Computed values

Formula & Space group & System & Theory & Remark & Result \\
\hline
AlN(0001) with 75% of the surface Al atoms bearing NH2 and 25% bearing NH3 & - & reaction N-H* + MoO2Cl2 → N-MoOCl2(OH)*, lateral cell area: 1.00 nm² & ωB97M-V//r²SCAN+rVV10 & r2SCAN+rVV10 missed its lab check on barriers; a higher saddle may lie on the way; includes a surface proton's move; other bonds change too; the polar slab has an unscreened field & E_TS − E_IS, with the adsorbed state as initial state (IS) 0.53 eV \\
gaseous VCl3(NMe2) & - & name: trichloro(dimethylamido)vanadium & binary-encounter-Bethe (BEB) theory on Hartree-Fock orbitals with an ωB97M-V threshold & not checked against measurements; its ionization threshold is unsure; Hartree-Fock's electronic state may differ from DFT's & total electron ionization cross section at 10 eV 0.173 Å²; total electron ionization cross section at 12 eV 0.552 Å²; total electron ionization cross section at 15 eV 2.65 Å²; total electron ionization cross section at 20 eV 6.86 Å²; total electron ionization cross section at 30 eV 13.0 Å²; total electron ionization cross section at 50 eV 18.1 Å² \\
otherwise H-covered Si(001)-2×1 with rebonded SB steps & - & reaction SiH3Cl(g) → SiH3* + Cl* (dissociative adsorption) at the two atoms of the upper terrace's last dimer (bare Si and bare Si), 4.73 nm² cell & rev-vdW-DF2//r²SCAN+rVV10 & r2SCAN+rVV10 missed its lab check on barriers & surface reaction barrier from the adsorbed reactant, E_act 0.16 eV; ΔE_TS with reactants at infinite separation as reference -0.15 eV; barrier for the reverse reaction 2.04 eV; effective energy barrier (largest climb from any state to any later state on the path) 0.16 eV \\
H2S on Mo(110) bearing a (2×1) half layer of O at threefold sites & - & molecular adsorbate, areal density 0.89 nm⁻² & r²SCAN+rVV10 & at best metastable, as a reacted form is lower in r2SCAN+rVV10 & q_ads (Bader, net) 0.12 e; adsorbate-induced work function change -0.59 eV \\
5-atom Ta cluster on bare θ-TaN(0001), ending in Ta & - & without surface reaction & RPBE & the same calculation in r2SCAN+rVV10 missed its lab check & energy of the heaped or upright form less the flat-lying form 1.13 eV \\
amorphous InGaZnO4 (a-InGaZnO4) & - & O atom (bonded to 1 In, 1 Ga and 2 Zn; 3.30 Å from the defect) at an O vacancy (charge +2; the missing O was bonded to 1 In and 2 Zn; nearest metals In at 2.2 Å, Zn at 2.4 Å, Zn at 2.5 Å, Ga at 2.7 Å and Ga at 2.8 Å) & r2SCAN & such values missed their lab check; a learned potential made the glass & C_Q (e²qQ/h) of ¹⁷O -2.10 MHz; asymmetry parameter η of the electric field gradient tensor 0.37 \\
reaction Cu(cyclo[CH2CH2CHCHCH2CHCHCH])(hfac)* → Cu(hfac)* + cyclo[CH2CH2CHCHCH2CHCHCH]* on Cu(111) & - & hfac: hexafluoroacetylacetonate & r²SCAN+rVV10//rev-vdW-DF2 & the same calculation in rev-vdW-DF2 missed its lab check; no saddle, as the path falls straight to the products; the top lies below the separated reactants or products & ΔE_max of the proposed path vs. adsorbed reactant -0.02 eV \\
In-doped layered hexagonal AlN (8.33% of cation sites, layers held flat) & - & in-plane lattice fixed to that of wurtzite (0001) at +2% biaxial strain, one Al44In4N48 special quasirandom structure & LDA & not checked against measurements & a-axis lattice constant 3.184 Å; c-axis lattice constant 4.370 Å \\
non-crystalline GeS2 & - & reaction Ge-S + H2O → Ge-OH + H-S of one molecule with one Ge-S bond, single typical site: bond length 2.26 Å, Ge under attack with 4 S neighbors, departing S with 2 Ge neighbors and a bond angle of 82° & r²SCAN on r²SCAN+rVV10 geometries & barely checked against measurements; a learned potential made the glass; probably about 0.2 eV too low, to judge by coupled cluster on molecules & transition state energy E_TS (referenced to the free gas and pristine glass) 0.96 eV; barrier height from the molecule's lowest-energy configuration adjacent to the bond 0.83 eV \\
bare cobalt(0001) & - & HfI4 adsorbed, lateral cell area: 0.84 nm² & optB88-vdW//r²SCAN+rVV10 & not checked against measurements & E_ads of the molecule (negative = bound) -3.86 eV \\
aqueous C4H4O4 & - & singlet, protonated at carboxyl O ×2; ligand, in any protonation state: maleate & ωB97M-V/SMD//B3LYP-D4 with 12 explicit outer waters & - & mean total outer-water charge ⟨Q_IAO⟩ 0.13 e \\
Ru(0001) at a terrace loading of 4.0 F/nm² & - & etch step *RuF3 + *F → RuF4(g) (the Ru is an adatom, and takes F from the terrace), lateral cell area of 1.01 nm² & rev-vdW-DF2//r²SCAN+rVV10 & not checked against measurements; the open-shell product is less sure & reaction energy to the separated products 4.40 eV \\
TiO2 (rutile phase, 8-f.u. supercell, 1 Ti replaced with Hf) & - & pseudomorphic (001) layer, equibiaxial strain -2%, crystal symmetry C2/m & r²SCAN+rVV10 & not checked against measurements & avg. bond distance for Ti 1.945 Å; minimum Ti bond distance d_min 1.889 Å; effective coordination number (ECN) of titanium 5.9; maximum displacement d_max of Ti from its ideal site 0.09 Å; avg. bond distance for Hf 2.043 Å; minimum Hf bond distance d_min 2.013 Å \\
an isolated pair of neutral C and Ge atoms & - & lowest electronic state found, relative to the separate atoms & scalar-relativistic LDA & not checked against measurements & potential energy of interaction with the atoms 0.4 Å apart 780.9 eV; potential energy of interaction with the atoms 0.45 Å apart 551.6 eV; potential energy of interaction with the atoms 0.5 Å apart 395.5 eV; potential energy of interaction with the atoms 0.6 Å apart 214.5 eV; potential energy of interaction with the atoms 0.7 Å apart 123.8 eV; potential energy of interaction with the atoms 0.8 Å apart 74.17 eV \\
gas-phase dissociation CuEt → Cu + C2H5 & - & - & ωB97M-V//ωB97X-D3(BJ) & not checked against measurements & ΔE_diss(0 K) 2.19 eV \\
Cu2O(100) with 5.6 bridging OH per nm² (a model of copper's native oxide) & - & reaction O-H* + Hf(MeCp)2Me(OMe) → O-Hf(MeCp)2Me* + MeOH (Hf(MeCp)2Me(OMe) = methoxo(methyl)bis(methylcyclopentadienyl)hafnium), 1.43 nm² cell, gas at 10 Pa & transition-state theory on HSE06-D3(BJ)//r²SCAN+rVV10 & r2SCAN+rVV10 missed its lab check on sticking probabilities & log10 of the net rate per site in s⁻¹ at 150 °C, for this reaction in the absence of competing ones 3.3; log10 of the net rate per site in s⁻¹ at 250 °C, for this reaction in the absence of competing ones 1.9; log10 of the net rate per site in s⁻¹ at 350 °C, for this reaction in the absence of competing ones 0.9; log10 of the net rate per site in s⁻¹ at 450 °C, for this reaction in the absence of competing ones 0.2 \\
wurtzite zinc oxide & - & O-site As, q = -1, without phonon-carrier scattering, orientational average & HSE06 (partly with r²SCAN force constants) + T-matrix and Boltzmann transport & the same calculation in r2SCAN missed its lab check on dopants that give free carriers; the defect's scattering is probably a little low & defect concentration for a 10% reduction in lattice thermal conductivity at 300 K 7.6e+18 cm^-3; defect concentration for a 50% reduction in lattice thermal conductivity at 300 K 1.5e+20 cm^-3 \\
ε-cobalt monosilicide & - & Si-site As & PBEsol & a doubtful electronic state; not checked against measurements & ΔE_f at a hydrostatic volume change ΔV/V_0 = -1.5% 66 meV; ΔE_f at a hydrostatic volume change ΔV/V_0 = +1.5% -63 meV; change in defect formation energy at -2% biaxial strain in the (001) plane 106 meV; change in defect formation energy at +2% biaxial strain in the (001) plane -104 meV; change in defect formation energy at -1% strain under uniaxial stress along [100] 19 meV; change in defect formation energy at +1% strain under uniaxial stress along [100] -19 meV \\
zinc blende AlN with Sc on 25% of the cation sites & - & stress-free, one quasi-random Al36Sc12N48 cell & HSE06 on r²SCAN+rVV10 geometries & not checked against measurements & energy above the wurtzite phase 35.5 meV per formula unit \\
2D heterojunction of monolayer BN and polar α-In2Se3-structured monolayer Ga2Se3 & - & √7×√7 on √3×√3 cells, rotated by 11°, the polar layer strained to fit, as the polar layer's dipole switches from away from BN to toward it & HSE06-D3(BJ) on r²SCAN+rVV10 geometries & not checked against measurements & energy change ΔE 0.53 meV/Å^2; change in the vacuum-to-vacuum electrostatic potential difference, Δ(φ_above − φ_below) 2.557 V \\
amorphous Si2N2O substrate exposing 1.7 NH2, 3.4 OH and 3.4 NH sites per square nanometer & - & reaction PH3 → PH2* + H* (with the H going to the surface's N or O, opening one of the surface's Si-N bonds), lateral cell area: 1.18 nm² & r²SCAN+rVV10 & this method missed its lab check on barriers; its edge-sharing tetrahedra may be unusually reactive; one patch of a glass that a learned potential made; the slab has a lower form & E_TS − E_IS, with the adsorbed state as initial state (IS) 1.84 eV; ΔE‡ relative to the separated reactants 1.51 eV \\
gaseous CCl2Br & - & name: bromodichloromethyl radical & CCSD(T)//ωB97X-D3(BJ) & not checked against measurements & vertical ionisation energy (VIE) 8.36 eV; vertical electron affinity (VEA) 0.87 eV; adiabatic electron affinity EA_ad 2.19 eV; vertical detachment energy of the anion 3.20 eV \\
gas-phase reaction SiH2Me2 + H2O → SiHMe2(OH) + H2 & - & - & transition-state theory on PBE0-D3(BJ) & not checked against measurements; the barrier from the reactants' complex may be much higher & common logarithm of the pseudo-unimolecular rate constant in s⁻¹ at 200 °C with the co-reactant at 100 Pa -12.6; common logarithm of the pseudo-unimolecular rate constant in s⁻¹ at 300 °C with the co-reactant at 100 Pa -9.9; common logarithm of the pseudo-unimolecular rate constant in s⁻¹ at 400 °C with the co-reactant at 100 Pa -8.0 \\
α-quartz SiO2 & P3221 & B on Si's site next to Ga on Si's site, charge -1, spin 1/2, about C1 symmetry, nucleus: B with 4 O at 1.43 to 1.53 Å, part of the defect, 1.53 Å from the atom with the most spin & DD-PBE0 on HSE06 geometries & - & isotropic component of the boron-11 hyperfine interaction -18.0 MHz; dipolar hyperfine coupling T of ¹¹B (A∥ = a_iso + 2T) 3.63 MHz; ¹¹B quadrupolar coupling constant C_Q 1.10 MHz; Voronoi spin population of the atom -0.014 electrons \\